compound	space group	system	theory	remark	result	measured
orthorhombic Ca3Mn2O7	Cmc21	-	OFR2	not the ground state	maximum spin magnetic moment on a single atom 2.637 Bohr magnetons	-
CeSb(110)	Fm-3m	11.1 Å thick layer	HISS	-	calculated bandgap 0.00 eV	bulk CeSb (Fm-3m): band gap 0 eV (a metal, no gap)
CaIrTa(101)	P4/nmm	15.0 Å thick layer	DFT (r2SCAN)	-	average nearest-neighbor distance ⟨d_NN⟩ 2.744 Å; slab thickness between the outermost nuclei 14.16 Å; separation of the closest pair of atoms 2.412 Å	-
As5Ga4In3P2	Cm	-	hybrid DFT (HSE06)	-	calculated bandgap 1.06 eV	-
N4TiZr3(100)	I4/mmm	9.0 Å thick layer	DFT (r2SCAN)	-	specific surface energy 1.54 J/m²	-
AlF6In2	C2/m	-	DFT (r2SCAN)	-	density of states within about 0.4 eV of the Fermi energy 0.052 states/eV per atom	-
Au2SbSr2	C2/m	Sb_{Au}⁰, relative to the pure elements, supercell of 30 atoms	DFT (r2SCAN)	-	defect formation enthalpy ΔH_f -0.27 eV	-
LiTiSi2O6	C2/c	(001) surface, 7.4 Å film	DFT (r2SCAN)	-	VBM depth below vacuum 4.66 eV	-
InPRb	C2/m	V_{P}⁰, relative to the pure elements, supercell of 36 atoms	DFT (r2SCAN)	-	defect formation enthalpy ΔH_f 2.20 eV	-
Cl6PuRb2(10-10)	P-3m1	18.8 Å thick layer	SevenNet-0 (machine-learned potential)	-	specific surface energy 0.07 J/m²	-
Fr2I4Sn(001)	I4/mmm	9.6 Å thick layer	DFT (r2SCAN)	-	calculated direct gap E_g,dir 1.131 eV	-
CaNiRuGe2	I-4m2	(100) surface, 8.0 Å film	hybrid DFT (HSE06)	-	vacuum work function 4.13 eV	-
C3GeSi4	Pmn21	B_{C} (site 1 of 3), 1 of 12 replaced	hybrid DFT (HSE06)	doubtful: it includes the strain energy of another functional's geometry	ΔE_sub -0.09 eV	-
NiSi4Ti2Zr	Pm	W_{Zr}, 1 of 4 replaced	rVV10	doubtful: it includes the strain energy of another functional's geometry	ΔE_sub 1.59 eV	-
MoV12W	P-1	-	PET-OMat-S (machine-learned potential)	-	modulus of rigidity (Hill average) 24.53 GPa; E_Hill 70.38 GPa; max. Γ phonon freq. (computed cell) 253.5 cm^-1; ΔE_mix vs. C2/m V6Mo and C2/m V6W 0.208 meV per atom; Poisson's ratio from the Hill-averaged bulk and shear moduli 0.434; polycrystalline P-wave velocity 5.255 km s⁻¹	-
MnAu2Zn	-	(110) film, about 9 Å thick, with Pd for the outermost Au	hybrid DFT (HSE06)	-	net magnetization 1.18 Bohr magnetons per atom	-
Sc5C	R-3m	-	MACE-MPA-0 (machine-learned potential)	-	E_form -0.22 eV/atom	-
AsNTi2(11-20)	R3m	7.8 Å thick layer	DFT (PBEsol)	-	density of states within about 0.2 eV of the Fermi energy 0.501 states/eV per atom	-
AgAsS	Pnma	-	hybrid DFT (HSE06)	-	calculated largest energy gap near the Fermi level 0.586 eV; calculated energy separation between the highest filled and lowest empty states 0.586 eV	-
AlN7Sc6(001)	C2/m	13.8 Å thick layer	mBEEF	-	VBM depth below vacuum 3.95 eV	-
CuSnZr(010)	Pnma	6.5 Å thick layer	MACE-MPA-0 (machine-learned potential)	-	specific surface energy 1.33 J/m²	-
LaPtSn	P31m	neutral Sn vacancy, 27-atom cell	DFT (r2SCAN)	-	average displacement of first-nearest-neighbor atoms away from the defect site 0.010 Å; maximum host-atom displacement Δr_max 0.221 Å	-
Ag2CoCu2	I4/mmm	-	DFT (r2SCAN)	-	lattice constant a 2.771 Å; c 18.03 Å; ρ 9.634 g/cm^3; average nearest-neighbor distance ⟨d_NN⟩ 2.578 Å; separation of the closest pair of atoms 2.487 Å	-
AsS2SeSn4	P2/m	Br_{S} (site 1 of 2), 1 of 8 replaced	rev-vdW-DF2	doubtful: it includes the strain energy of another functional's geometry	ΔE_sub -0.16 eV	-